DFT results

Task: estimate the r²SCAN result for Ta2CrAl3 in R-3m.
Answer: states at the Fermi level per eV per atom of its element (Ta 5d) 0.70, states at the Fermi level per eV per atom of its element (Cr 3d) 1.01 and states at the Fermi level per eV per atom of its element (Al 3p) 0.11

Task: estimate the r²SCAN result for Al2FeIr3 in P4/mmm.
Answer: states at the Fermi level per eV per atom of its element (Fe 3d) 0.56, states at the Fermi level per eV per atom of its element (Ir 5d) 0.19 and states at the Fermi level per eV per atom of its element (Al 3p) 0.048

Q: What does r²SCAN give for Al2Cu3Zr3 in P-62m?
A: The states at the Fermi level per eV per atom of its element (Zr 4d) is 1.29, the states at the Fermi level per eV per atom of its element (Cu 3d) is 0.13 and the states at the Fermi level per eV per atom of its element (Al 3p) is 0.46.

Q: What does r²SCAN give for In4Pd17Se4 in I4/m?
A: The states at the Fermi level per eV per atom of its element (Pd 4d) is 0.39, the states at the Fermi level per eV per atom of its element (In 5s) is 0.12, the states at the Fermi level per eV per atom of its element (In 5p) is 0.21 and the states at the Fermi level per eV per atom of its element (Se 4p) is 0.74.

Task: estimate the r²SCAN result for Nb4Rh5Ir in P-1.
Answer: states at the Fermi level per eV per atom of its element (Nb 4d) 0.84, states at the Fermi level per eV per atom of its element (Rh 4d) 0.49 and states at the Fermi level per eV per atom of its element (Ir 5d) 0.37

Task: estimate the r²SCAN result for Fe2GaTi3 in P4/mmm.
Answer: states at the Fermi level per eV per atom of its element (Ti 3d) 0.47, states at the Fermi level per eV per atom of its element (Fe 3d) 0.30, states at the Fermi level per eV per atom of its element (Ga 4s) 0.020 and states at the Fermi level per eV per atom of its element (Ga 4p) 0.15

Q: What does r²SCAN give for BaCaAu2Ga2 in P-3m1?
A: The states at the Fermi level per eV per atom of its element (Ba 5d) is 0.66, the states at the Fermi level per eV per atom of its element (Ca 3d) is 0.47, the states at the Fermi level per eV per atom of its element (Au 5d) is 0.12, the states at the Fermi level per eV per atom of its element (Ga 4s) is 0.032 and the states at the Fermi level per eV per atom of its element (Ga 4p) is 1.26.

Q: What does r²SCAN give for BaNi2Sn2 in C2/m?
A: The states at the Fermi level per eV per atom of its element (Ba 5d) is 0.32, the states at the Fermi level per eV per atom of its element (Ni 3d) is 0.46, the states at the Fermi level per eV per atom of its element (Sn 5s) is 0.048 and the states at the Fermi level per eV per atom of its element (Sn 5p) is 0.38.

Q: What does r²SCAN give for Ag2CuZn6 in Cmmm?
A: The states at the Fermi level per eV per atom of its element (Cu 3d) is 0.056, the states at the Fermi level per eV per atom of its element (Ag 4d) is 0.041 and the states at the Fermi level per eV per atom of its element (Zn 3d) is 0.005.

Q: What does r²SCAN give for Ag2AuBa6Ir in P2_1/c?
A: The states at the Fermi level per eV per atom of its element (Ba 5d) is 0.59, the states at the Fermi level per eV per atom of its element (Ir 5d) is 0.13, the states at the Fermi level per eV per atom of its element (Ag 4d) is 0.014 and the states at the Fermi level per eV per atom of its element (Au 5d) is 0.020.

Q: What does r²SCAN give for Pt2AuIn2 in P4/mbm?
A: The states at the Fermi level per eV per atom of its element (Pt 5d) is 0.23, the states at the Fermi level per eV per atom of its element (Au 5d) is 0.086, the states at the Fermi level per eV per atom of its element (In 5s) is 0.072 and the states at the Fermi level per eV per atom of its element (In 5p) is 0.35.

Q: What does r²SCAN give for Co2Ge4Y3 in C2/m?
A: The states at the Fermi level per eV per atom of its element (Y 4d) is 0.54, the states at the Fermi level per eV per atom of its element (Co 3d) is 0.74, the states at the Fermi level per eV per atom of its element (Ge 4s) is 0.020 and the states at the Fermi level per eV per atom of its element (Ge 4p) is 0.19.

Task: estimate the r²SCAN result for CuMgSr in P-62m.
Answer: states at the Fermi level per eV per atom of its element (Sr 4d) 0.97 and states at the Fermi level per eV per atom of its element (Cu 3d) 0.063

Task: estimate the r²SCAN result for BNi2Rh4Sc2 in I4/mmm.
Answer: states at the Fermi level per eV per atom of its element (Sc 3d) 0.18, states at the Fermi level per eV per atom of its element (Ni 3d) 0.52, states at the Fermi level per eV per atom of its element (Rh 4d) 0.45 and states at the Fermi level per eV per atom of its element (B 2p) 0.12

Q: What does r²SCAN give for BiLa6Mg23 in Fm-3m?
A: The states at the Fermi level per eV per atom of its element (La 5d) is 1.42, the states at the Fermi level per eV per atom of its element (La 4f) is 0.097, the states at the Fermi level per eV per atom of its element (Bi 6s) is 0.009 and the states at the Fermi level per eV per atom of its element (Bi 6p) is 0.064.

Task: estimate the r²SCAN result for Cu4Mg3Zr in R-3m.
Answer: states at the Fermi level per eV per atom of its element (Zr 4d) 1.11 and states at the Fermi level per eV per atom of its element (Cu 3d) 0.082

Task: estimate the r²SCAN result for CuSn3Zr5 in P6_3/mcm.
Answer: states at the Fermi level per eV per atom of its element (Zr 4d) 1.15, states at the Fermi level per eV per atom of its element (Cu 3d) 0.11, states at the Fermi level per eV per atom of its element (Sn 5s) 0.012 and states at the Fermi level per eV per atom of its element (Sn 5p) 0.11

Task: estimate the r²SCAN result for SrAg7F12 in Cm.
Answer: states at the Fermi level per eV per atom of its element (Ag 4d) 0.17, states at the Fermi level per eV per atom of its element (Sr 4d) 0.002 and states at the Fermi level per eV per atom of its element (F 2p) 0.052

Q: What does r²SCAN give for NiPSm in P6_3/mmc?
A: The states at the Fermi level per eV per atom of its element (Sm 5d) is 0.87, the states at the Fermi level per eV per atom of its element (Ni 3d) is 0.38 and the states at the Fermi level per eV per atom of its element (P 3p) is 0.19.

Q: What does r²SCAN give for In3Mg4Rh2 in C2/m?
A: The states at the Fermi level per eV per atom of its element (Rh 4d) is 0.52, the states at the Fermi level per eV per atom of its element (In 5s) is 0.057 and the states at the Fermi level per eV per atom of its element (In 5p) is 0.61.

Q: What does r²SCAN give for Y2Mg2Ru in I4/mmm?
A: The states at the Fermi level per eV per atom of its element (Y 4d) is 0.48 and the states at the Fermi level per eV per atom of its element (Ru 4d) is 0.38.

Task: estimate the r²SCAN+rVV10 result for SbSn2Te4 in Cmmm.
Answer: states at the Fermi level per eV per atom of its element (Sn 5s) 0.30, states at the Fermi level per eV per atom of its element (Sn 5p) 0.17, states at the Fermi level per eV per atom of its element (Sb 5s) 0.18, states at the Fermi level per eV per atom of its element (Sb 5p) 0.055, states at the Fermi level per eV per atom of its element (Te 5s) 0.012 and states at the Fermi level per eV per atom of its element (Te 5p) 0.62

Task: estimate the r²SCAN result for B2Nb3Sn2Ti in P3m1.
Answer: states at the Fermi level per eV per atom of its element (Ti 3d) 0.81, states at the Fermi level per eV per atom of its element (Nb 4d) 0.76, states at the Fermi level per eV per atom of its element (Sn 5s) 0.016, states at the Fermi level per eV per atom of its element (Sn 5p) 0.22 and states at the Fermi level per eV per atom of its element (B 2p) 0.075

Q: What does r²SCAN give for In9Pd4Tb11 in Cmmm?
A: The states at the Fermi level per eV per atom of its element (Tb 5d) is 0.70, the states at the Fermi level per eV per atom of its element (Pd 4d) is 0.11, the states at the Fermi level per eV per atom of its element (In 5s) is 0.034 and the states at the Fermi level per eV per atom of its element (In 5p) is 0.29.

Q: What does r²SCAN give for AuGd3Mg3Tl2 in P-62m?
A: The states at the Fermi level per eV per atom of its element (Gd 5d) is 0.68, the states at the Fermi level per eV per atom of its element (Gd 4f) is 0.029, the states at the Fermi level per eV per atom of its element (Au 5d) is 0.027, the states at the Fermi level per eV per atom of its element (Tl 6s) is 0.009 and the states at the Fermi level per eV per atom of its element (Tl 6p) is 0.43.

Q: What does r²SCAN give for Au2NiZn in P4mm?
A: The states at the Fermi level per eV per atom of its element (Ni 3d) is 0.77, the states at the Fermi level per eV per atom of its element (Au 5d) is 0.091 and the states at the Fermi level per eV per atom of its element (Zn 3d) is 0.010.

Task: estimate the r²SCAN result for As4Ca3Co4 in I-43m.
Answer: states at the Fermi level per eV per atom of its element (Ca 3d) 0.12, states at the Fermi level per eV per atom of its element (Co 3d) 0.55, states at the Fermi level per eV per atom of its element (As 4s) 0.023 and states at the Fermi level per eV per atom of its element (As 4p) 0.23

Q: What does r²SCAN give for Ni3Sc3Zn in Cmcm?
A: The states at the Fermi level per eV per atom of its element (Sc 3d) is 0.67, the states at the Fermi level per eV per atom of its element (Ni 3d) is 0.27 and the states at the Fermi level per eV per atom of its element (Zn 3d) is 0.011.

Task: estimate the r²SCAN result for PdTiZr in I4mm.
Answer: states at the Fermi level per eV per atom of its element (Zr 4d) 0.80, states at the Fermi level per eV per atom of its element (Ti 3d) 0.92 and states at the Fermi level per eV per atom of its element (Pd 4d) 0.29

Task: estimate the r²SCAN result for Ni2Sc3Si4 in Pnma.
Answer: states at the Fermi level per eV per atom of its element (Sc 3d) 0.53, states at the Fermi level per eV per atom of its element (Ni 3d) 0.39 and states at the Fermi level per eV per atom of its element (Si 3p) 0.18

Task: estimate the r²SCAN+U result for Ba4Mn2NaO9 in P321.
Answer: states at the Fermi level per eV per atom of its element (Ba 5d) 0.051, states at the Fermi level per eV per atom of its element (Mn 3d) 0.72 and states at the Fermi level per eV per atom of its element (O 2p) 0.76

Q: What does r²SCAN give for Rh2Sc3Y4 in C2/m?
A: The states at the Fermi level per eV per atom of its element (Y 4d) is 0.99, the states at the Fermi level per eV per atom of its element (Sc 3d) is 0.77 and the states at the Fermi level per eV per atom of its element (Rh 4d) is 0.16.